| compound | symmetry | system | method | electron work function [eV] |
|---|---|---|---|---|
| La3Sn | Pm-3m | (111) surface | r2SCAN+rVV10 | 3.20 |
| Cu₂GaHf | P6₃/mmc | (11-23) facet | r²SCAN | 4.15 |
| CuLiP | C2/m | (10-1) facet | r²SCAN | 3.35 |
| Cu₂Ga₃Hf₂ | Cmcm | (041) facet | r²SCAN | 3.88 |
| tetragonal Si₃V₅ | - | (100) facet | PBEsol | 3.68 |
| Li2IrAl | F-43m | (110) surface | r²SCAN | 3.83 |
| Al₃Si₄Th₂ | Cmce | (021) facet | r²SCAN | 4.46 |
| YHf2B6 | P6/mmm | (0001) surface | r²SCAN | 3.22 |
| Ti6CN | P-31c | (11-22) surface | r²SCAN | 4.08 |
| Ga₂ScZr₂ | P4/mbm | (111) facet | r²SCAN | 3.97 |
| CaCo₂Si₂ | I4/mmm | (105) facet, without spin polarization | r2SCAN+rVV10 | 3.33 |
| Be₂PtTa₂ | P4/mbm | (111) facet | r²SCAN | 4.40 |